With PET-OMat-S (machine-learned potential), we obtain for AgAlTe2 (space group Pmn21) a B<sub>0</sub> of 38 GPa.
Calculations on ZrCrAu<sub>8</sub> (space group P4/m) (on the lattice of ZrTiAu8) with PET-OMat-S (machine-learned potential) yield a lowest ω<sub>opt</sub>(Γ) (< 0 if imaginary) of 54.06 1/cm.
Calculations on Ba<sub>2</sub>La<sub>2</sub>Ag<sub>2</sub>SeS<sub>5</sub> (space group Cm) with DFT (r2SCAN) (remark: without LO-TO splitting) yield a highest optical phonon frequency at Γ of 291 1/cm.
With DFT (PBEsol), we obtain for Rh<sub>2</sub>PtAl (space group P4/mmm) a D(E) averaged from about 0.2 eV below to about 0.2 eV above E<sub>F</sub> of 0.814 states/eV per atom, a ⟨v<sub>F</sub>⟩ of 4.253 10⁵ m/s, a G<sub>H</sub> of 105.3 GPa, an aggregate Young's modulus Y (VRH) of 276.7 GPa, a C11 of 337.7 GPa and a C12 of 180.7 GPa.
With rSCAN, we obtain for SrTiPt2Sn (space group I-4m2) a D(E) averaged from about 0.2 eV below to about 0.2 eV above E<sub>F</sub> of 0.707 states/eV per atom.
Calculations on Cu<sub>2</sub>Ga<sub>2</sub>Ge (space group P-3m1) with DFT (LDA) yield a formation energy from the elements of 0.0 eV/atom.
With PET-MAD-S 1.6 (machine-learned potential), we obtain for Cu<sub>2</sub>ZnGeTe<sub>4</sub> (space group I-42m) an atomic volume of 27 Å3/atom.
With hybrid DFT (HSE06), we obtain for KLiSn<sub>2</sub>Br<sub>6</sub> (space group R3) a computed bandgap of 3.2 eV.
Calculations on YSc<sub>2</sub>InN<sub>4</sub> (space group I-4m2) (-0.8% biaxial strain in the (001) plane) with DFT (r2SCAN) yield a strain component in the direction normal to (001) of 0.555 %.
With DFT (r2SCAN), we obtain for BaPt2Zn2 (space group I4/mmm) (at 3 GPa) an atomic volume of 20 Å3/atom.
Calculations on KInMo<sub>2</sub>O<sub>8</sub> (space group P-3m1) with DFT (r2SCAN) yield an average electron effective mass of 2.76 mₑ.
With hybrid DFT (HSE06), we obtain for VCu<sub>2</sub> (space group Immm) a computed bandgap of 0.0 eV.
With hybrid DFT (HSE06), we obtain for Ti<sub>3</sub>Au<sub>2</sub>Pb (space group P4/mmm) a net spin moment of 0.6 μB/atom.
Calculations on Ga<sub>2</sub>Al<sub>2</sub>P<sub>3</sub>Bi (space group P3m1) with DFT (LDA) yield a D(E) averaged from about 0.2 eV below to about 0.2 eV above E<sub>F</sub> of 0.142 states/eV per atom.
With r²SCAN+rVV10, we obtain for InGaPSb (space group R3m) (+3.6% uniaxial strain along [0001]) an atomic volume of 28 Å3/atom.
With DFT (PBEsol), we obtain for cubic MnZrF<sub>6</sub> (space group Fm-3m) (-0.5% biaxial strain in the (001) plane) a net spin moment of 0.6 μB/atom.
With DFT (PBEsol), we obtain for Hf<sub>3</sub>ZrN<sub>2</sub> (space group Amm2) (on the lattice of ZrTi3N2) (remark: without LO-TO splitting) a highest optical phonon frequency at Γ of 796 1/cm.
With DFT (PBEsol), we obtain for Ca<sub>2</sub>MgB<sub>2</sub>O<sub>6</sub> (space group C2/m) a lowest ω<sub>opt</sub>(Γ) (< 0 if imaginary) of 98.00 1/cm, an average high-frequency dielectric constant of 3.282 and a n<sub>∞</sub> (orientational average) of 1.812.
Calculations on NbSn<sub>3</sub>S<sub>2</sub>Se<sub>6</sub> (space group P3m1) with rVV10 (remark: doubtful: it relaxed to a cell whose proportions differ from the given one's by over 8%; without LO-TO splitting) yield a highest optical phonon frequency at Γ of 283 1/cm.
Calculations on Ag<sub>2</sub>PtF<sub>6</sub> (space group R-3) (+2.25% shear strain between [1-100] and [0001]) with DFT (PBEsol) yield a strain energy per atom of 0.147 meV atom⁻¹ and a tangential stress of 0.146 GPa.
With DFT (PBEsol), we obtain for PtSeO<sub>4</sub> (space group I-4) (on the lattice of PtSO4) (remark: doubtful: two programs disagree under PBEsol) a computed minimum direct energy gap of 1.315 eV.
Calculations on Hf<sub>2</sub>SnNbSe<sub>8</sub> (space group P3m1) with PBEsol+DMFT yield a max. long-lived d moment (PM state) of 0.295 μ_B, a highest instantaneous on-site magnetic moment of the d electrons of 1.723 μ_B and a quasiparticle mass enhancement of 1.212.
With HSE12s, we obtain for Mg<sub>2</sub>RuIn (space group P6<sub>3</sub>/mmc) a D(E) averaged from about 0.2 eV below to about 0.2 eV above E<sub>F</sub> of 0.471 states/eV per atom.
Calculations on InAl<sub>2</sub>PAs<sub>2</sub> (space group P3m1) (+2% uniaxial strain along [0001], other dimensions held) with hybrid DFT (HSE06) yield a computed minimum direct energy gap of 1.562 eV.